DFT results

Al2K2As2O (P-1) / PBEsol (remark: doubtful) / conduction-band effective mass: 0.31 mₑ
MoWSTeSe2 (Cm) / r2SCAN+D3(BJ) / conduction-band effective mass: 0.62 mₑ
SiP (R3m) / rVV10 (remark: doubtful: the gap is so narrow that the bands may be inverted) / conduction-band effective mass: 0.30 mₑ
AGSe (AgGaSe2) (Pna21) / r2SCAN / conduction-band effective mass: 0.10 mₑ
CaRb2Cl2I2 (I4/mmm) / r2SCAN / conduction-band effective mass: 0.35 mₑ
Co4Nb4Si3Ge (P-43m) / PBEsol / conduction-band effective mass: 0.22 mₑ
O3-nickel dioxide, atomically thin sheet, 4-layer-thick film / rVV10 / conduction-band effective mass: 0.87 mₑ
ordered Si0.5Ge0.5S2 (P21) / rMGGAC / conduction-band effective mass: 1.00 mₑ
Ga6Te4SeS (Cm), atomically thin sheet, 1-layer / HSE12 / conduction-band effective mass: 0.34 mₑ
PdTi2S6 (P-1) / rVV10 (remark: doubtful) / conduction-band effective mass: 0.49 mₑ
CoFCl (P21/m) / HSE06 (remark: doubtful) / conduction-band effective mass: 8.01 mₑ
ordered Mg0.5Cd0.5O (Pmmn) / PBEsol / conduction-band effective mass: 0.22 mₑ
ordered Rb0.5Li0.5Br (Immm) / PBEsol+D3 / conduction-band effective mass: 0.36 mₑ
BiCaS2Br (C2/m) / r2SCAN / conduction-band effective mass: 0.41 mₑ
PbAt2 (R-3m), sheet, 1 layer / r2SCAN+rVV10 / conduction-band effective mass: 0.20 mₑ
ScLa3H4I8 (Imm2) / LDA (remark: doubtful) / conduction-band effective mass: 1.70 mₑ
Rb2PoCl6 (I4/m) / LDA (VWN) / conduction-band effective mass: 0.77 mₑ
phosphonium bromide (PH4Br) (P4/nmm), atomically thin sheet, 1-layer / GLLB-SC / conduction-band effective mass: 1.14 mₑ
AlCaAsO (P63mc) / HSE06 (remark: doubtful) / conduction-band effective mass: 0.30 mₑ
RbCs2I3Br6 (C2/m) / HSE06 / conduction-band effective mass: 0.79 mₑ
ZrSSe (P2/m), atomically thin sheet, 4-layer-thick film / r2SCAN+rVV10 / conduction-band effective mass: 0.43 mₑ
MnGeCl4 (C2/m) / LDA (remark: doubtful) / conduction-band effective mass: 1.92 mₑ
InAgP2Se6 (P-31c) / HISS / conduction-band effective mass: 0.23 mₑ
InCdRbBr6 (P312) / r2SCAN / conduction-band effective mass: 0.59 mₑ
InIrZrMg (F-43m) / SCAN+rVV10 / conduction-band effective mass: 1.05 mₑ
BiYSb4O8BrCl (I4mm) / HSE06 / conduction-band effective mass: 0.28 mₑ
ordered ReS0.5Te1.5 (P-1) / HSE06+D3 / conduction-band effective mass: 1.05 mₑ
BiSb3Se4Cl4 (Cm) / LDA / conduction-band effective mass: 0.26 mₑ
AlIn2As2Sb (Cm) / r2SCAN / conduction-band effective mass: 0.05 mₑ
NiPtO3 (R-3) / r2SCAN+rVV10 (remark: not the ground state) / conduction-band effective mass: 2.00 mₑ
TaLaN2O (Fmmm) / MS1 / conduction-band effective mass: 0.36 mₑ
Cu2ZrS3 (C2/m) / r2SCAN / conduction-band effective mass: 0.83 mₑ